According to LDA, a bilayer of WSSe (Se-W-S from the bottom) on MoSSe (Se-Mo-S from the bottom) midway between AbA BcB and AbA CaC stacking (stacking sequence read from the bottom up, capital letters denote anions, lattice-matched by strain) (remark: not checked against measurements) has an energy relative to AbA BcB stacking of 13.28 meV per unit cell, a van der Waals gap (distance between facing atomic planes) of 3.122 Å and a potential step (top vacuum minus bottom vacuum) of -1276.3 mV.

At the PBEsol level, perovskite (SrTiO3)_4 containing 1 substitutional Ba at Sr positions ((110)-oriented film under +2% biaxial strain, space group Pm) (remark: not checked against measurements; for one orientation of the dopants) shows a lowest Γ-point optical phonon frequency (20-atom cell, no LO-TO splitting) of 45 cm^-1 and a highest long-wavelength optical phonon frequency (20-atom cell, no longitudinal-transverse splitting) of 795 cm^-1.

According to PBE0-D3(BJ)//ωB97X-D3(BJ), the gas-phase dissociative ionization e⁻ + HfBr(NMe2)3 → Hf(NMe2)3 + Br⁺ + 2 e⁻ (remark: not checked against measurements) has a 0 K thermochemical limit for the reaction of 16.73 eV.

At the r2SCAN+rVV10 level, H2S(ads) on β-Si3N4(10-10), surface termination 4.5 NH2/nm² + 4.5 NH/nm² (molecular adsorbate, areal density 0.76 nm⁻²) shows a net charge of the adsorbed species by Bader partitioning of -0.04 e and a change in vacuum level on adsorption of 0.29 eV.

At the LC-ωPBE-D3(BJ)/SMD//B3LYP-D4 level, the aqueous cleavage of the Hf-O bond of Hf(OH)3-OY(OH)2(H2O) (a cluster model of doped or mixed HfO2) by F⁻ (1 M etchant, 3 more waters treated explicitly, bond from the metal to the incoming group forms first) (remark: this method missed its lab check; includes the metal's uptake of water; the metal may hold too few waters; forms with a further bridge, which can be much lower, were left out) shows a ΔG of the reactant complex vs. separated reactants (25 °C) of -54.3 kJ mol⁻¹, a G(TS1) − G(separated reactants) for Hf–F formation at 25 °C of -26.7 kJ mol⁻¹, a G_rel of the intermediate after coordination of a new non-water ligand to the metal and before bond cleavage (25 °C, reference: separated reactants) of -99.2 kJ mol⁻¹, a relative free energy of TS2 at 25 °C (Hf-O cleavage, separated reactants taken as zero) of -40.8 kJ mol⁻¹ and a free energy of the product complex with respect to the isolated reactants at 25 °C of -53.3 kJ mol⁻¹.

At the rev-vdW-DF2 level, the surface step H2O* + I* ⟶ HI* + OH* on Al3Ta(110) terminated by Al shows a TS O···H distance (bond cleavage) of 1.64 Å, a transition-state H–I distance for the bond being formed of 1.71 Å, a magnitude of the imaginary frequency at the transition state in the rigid-slab approximation of 5 cm^-1, a Bader charge on the adsorbate in the transition state (net) of -0.93 e and a zero-point energy correction to the forward activation energy of -0.13 eV.

At the r2SCAN level, a Zn atom (bonded to 4 O; 3.76 Å from the defect) at interstitial H (charge +1; as a hydroxyl; nearest metals Ga at 2.2 Å, Zn at 2.3 Å, Zn at 2.4 Å, In at 3.1 Å and Ga at 3.1 Å) in underdense amorphous InGaZnO4 of density 4.75 g/cm³ (remark: such values missed their lab check; a learned potential made the glass; includes a lasting rearrangement of the glass) shows an electric quadrupole interaction constant C_Q(⁶⁷Zn) of 42.6 MHz and an asymmetry parameter of the nuclear quadrupole interaction of 0.85.

According to rev-vdW-DF2, an ordered monolayer of the amine C18H39N (R-NH2 → RNH2*, R = octadecyl) on bare α-Al2O3(0001) (5.11 molecules per nm², 1 per cell) has a total number of gauche linkages in the tails of 0 per cell, an average number of bonds anchoring the adsorbate to the surface of 1 per molecule and a length of the bond between the molecule's nitrogen atom and the surface aluminum atom of 2.03 Å.

According to scalar-relativistic CCSD(T), an isolated system of one neutral scandium atom and one neutral hafnium atom (zero of energy at infinitely separated atoms, lowest electronic state obtained) (remark: not checked against measurements; lacks spin-orbit coupling, which matters here) has a two-body interaction energy at 2.2 Å separation of -0.378 eV.

At the r2SCAN-D4//ωB97X-D3(BJ) level, the gas-phase dissociative ionization e⁻ + SnCl3(NHMe) → SnCl2(NHMe)⁺ + Cl + 2 e⁻ (remark: not checked against measurements) shows a 0 K thermochemical limit for the reaction of 11.41 eV.

At the PBE0-D3(BJ) level, the gas-phase reaction NbF4Br → NbF4 + Br (remark: not checked against measurements) shows a bond-breaking enthalpy at 298 K of 284.1 kJ mol⁻¹ and an entropy of reaction, ΔS_rxn (T = 298 K, P = 1 bar) of 136 J/(mol K).

At the RPBE on r2SCAN geometries level, the S PKA in tungsten disulfide (2H polytype, bonded to 3 W, 150-atom cell at 0 K, at r2SCAN+rVV10's lattice, kicked about 3° off the line of one of its bonds, away from that neighbour, 98° from pointing at a bonded neighbour, 133° from the c axis, on a line that passes 0.3 Å from the S atom 4.8 Å ahead, one trajectory after a recoil of 9.95 eV) (remark: not checked against measurements) shows a maximum potential energy along the trajectory relative to the perfect crystal of 8.73 eV.